Computed values

intermetallic Ti4Pd4Au3(101) surface in I4/mmm, no. 139, 9.9 Å thick film by r2SCAN -> electronic DOS in a window of about ±0.2 eV centered on the Fermi energy 0.923 states/eV per atom
SiC in P3m1, no. 156, point defect Se_C (site 5 of 5), 1/20 substitution by r2SCAN -> substitution energy E_sub 4.05 eV
Nb2CN in P-6m2 by PET-MAD-S 1.6 (machine-learned potential) -> mean atomic volume 11.0 Å³ per atom
lanthanum scandium nickel sulfide LaScNiS3 in P2_1/m, no. 11, (010) slab, 5.6 Å thick film by r2SCAN -> specific surface energy 1.09 J/m^2
molybdenum vanadium selenide Mo3VSe8 in P-6m2, no. 187, point defect Cr_Mo (site 2 of 2), 1/9 substitution by PBEsol+DMFT -> largest lasting magnetic moment of any d shell in the paramagnetic regime 0.596 Bohr magnetons, max. instantaneous d moment 2.016 Bohr magnetons
V2MoSe6 in C2/m by HSE06+D3(BJ) -> computed band gap Eg 0.00 eV
hafnium titanium zirconium oxide Hf2TiZrO8 in I-4, no. 82 by r2SCAN -> mean atomic volume 11.0 Å³ per atom
hafnium telluride HfTe2 in R-3m, no. 166, sheet, 3 ML by rev-vdW-DF2 -> electronic DOS in a window of about ±0.2 eV centered on the Fermi energy 0.277 states/eV per atom
β-Pu2O3, neutral point defect v_O (4-fold site), 30-atom supercell, O-rich conditions by PBEsol (remark: doubtful) -> formation energy E_f 5.19 eV
intermetallic Nb2Rh3Zn(110) surface in P4/mmm, no. 123, 6.1 Å thick film by HSE06 -> computed band gap Eg 0.00 eV
barium lanthanum titanium oxide BaLaTi2O6 in P4/mmm, no. 123, neutral point defect v_Ti, vs. pure elements, 30 atoms/cell by PBEsol -> formation energy E_f 6.64 eV
lanthanum yttrium oxide La4Y2O9 in P1, no. 1, point defect N_O (site 8 of 9), 1/18 substitution by HSE06 -> cell parameter a 3.877 Å, unit-cell edge length b 6.038 Å, cell parameter along the c axis 10.11 Å, mean distance between the dopant and its 4 nearest neighbours 2.418 Å, ΔV_atom/V_atom 0.491 %
Ruddlesden-Popper Sr3Mn2O7, neutral point defect v_O (site 3 of 3), 48-atom host supercell by TPSSh (remark: not the ground state) -> computed HOMO-LUMO gap 0.000 eV, total spin magnetic moment of the cell 26 Bohr magnetons, largest single-site spin moment (m_max) 3.190 Bohr magnetons
barium silver aluminum hydride BaAgAlH6 in F-43m, no. 216, neutral point defect Al_i, 36-atom host supercell by PBEsol (remark: doubtful: a label or description may not fit the structure that was computed) -> displacement d_max of the most displaced host atom 2.988 Å
HfZrCoSi2 in C2/m by PBEsol -> formation energy per atom -0.96 eV atom⁻¹
zinc cadmium mercury sulfide Zn3CdHg2S6 in P1, no. 1 by PBEsol (remark: doubtful) -> static relative permittivity 11.9
potassium vanadium bromide KV2Br6 in P-31m, no. 162 by SevenNet-0 (machine-learned potential) -> mean atomic volume 32.6 Å³ per atom
Li2MnSiO4 in Pmn2_1, no. 31 by RS-DDH -> computed largest spacing between adjacent energy levels near the Fermi level 5.625 eV, computed HOMO-LUMO gap 5.625 eV, largest single-site spin moment (m_max) 4.293 Bohr magnetons
intermetallic Y3CuAl5(10-10) surface in P-62m, no. 189, 6.0 Å thick film by r2SCAN+D3(BJ)-ATM -> vacuum work function 3.37 eV
M-GdTaO4, point defect Pb_Ta, 1/4 substitution by HSE06 -> computed largest spacing between adjacent energy levels near the Fermi level 3.357 eV, total spin magnetic moment of the cell 27 Bohr magnetons, largest single-site spin moment (m_max) 6.847 Bohr magnetons
barium nickel fluoride Ba2NiF6, (0001) film, ≈9-Å-thick layer with the outermost Ba substituted by Sr, indices in the ordered crystal's lattice basis by HISS -> conduction band minimum below the vacuum level 0.66 eV
intermetallic Pd2Ni5 in R-3m, no. 166, point defect Co_Ni (site 1 of 3), 20% Co-doped by PBEsol -> cell parameter a 2.576 Å, cell parameter along the c axis 43.11 Å, mean distance between the dopant and its 12 nearest neighbours 2.545 Å, ΔV_atom/V_atom 0.067 %
galena (PbS) in Fm-3m, no. 225, point defect Ni_Pb, 1/16 substitution by PBEsol -> total spin magnetic moment of the cell 2 Bohr magnetons, largest single-site spin moment (m_max) 0.977 Bohr magnetons
intermetallic Ba5CaMg4 in P4/mmm, no. 123 by HSE06 (remark: doubtful: it includes the strain energy of another functional's geometry) -> formation energy per atom -0.05 eV atom⁻¹
sodium nickel chromium fluoride Na2NiCrF7 in Imma, no. 74 by PBEsol -> computed band gap Eg 1.11 eV
barium iridium gallium oxide BaIrGaO6 in P312, no. 149, (11-20) slab, 7.8 Å thick film by HSE06 -> ionization energy 6.91 eV
V4MnAl in P4/mmm by PBEsol+DMFT -> computed band gap Eg 0.00 eV
magnesium cadmium mercury oxide MgCdHg3O5 in Cm, no. 8 by vdW-DF-C09 -> electronic DOS in a window of about ±0.4 eV centered on the Fermi energy 0.140 states/eV per atom
intermetallic LaRu in P6_3/mmc, no. 194 by PET-MAD-S 1.6 (machine-learned potential) -> elastic tensor component C44 3.76 GPa, Poisson's ratio νH in the Hill approximation 0.417, longitudinal wave velocity of the polycrystalline aggregate 3.503 km s⁻¹, S-wave velocity of the polycrystalline material 1.322 km s⁻¹, elastic Debye temperature θD 152.2 K
magnesium lanthanum iridium germanide MgLaIr2Ge2 in P-3m1, no. 164, (10-10) slab, 15.0 Å thick film by PBEsol -> electronic DOS in a window of about ±0.2 eV centered on the Fermi energy 0.551 states/eV per atom
CsNiC2N2Cl in I4/mmm, no. 139 by PBEsol+DMFT -> largest lasting magnetic moment of any d shell in the paramagnetic regime 1.790 Bohr magnetons, max. instantaneous d moment 1.863 Bohr magnetons
intermetallic TiNi4Au in F-43m, no. 216, neutral point defect v_Ni, vs. pure elements, 24 atoms/cell by r2SCAN+rVV10 -> formation energy E_f 1.43 eV